clean (100) surface of TiN, reaction HfCl4 → HfCl3* + Cl*, 1.16 nm² cell by r2SCAN+rVV10 → Hf-Cl distance at the transition state (a bond that the reaction breaks) 3.93 Å, lower bound on the transition state's imaginary frequency 75 cm-1, zero-point correction to the transition-state energy (relative to the separated reactants) 0.02 eV
pristine Ru(0001), reaction HfCp2Cl2 → Hf(C5H5)2Cl* + Cl* (HfCp2Cl2 = dichlorobis(cyclopentadienyl)hafnium), 1.01 nm² cell by r2SCAN+rVV10 (remark: other bonds change too) → Hf-Cl distance at the transition state (a bond that the reaction breaks) 2.83 Å, lower bound on the transition state's imaginary frequency 50 cm-1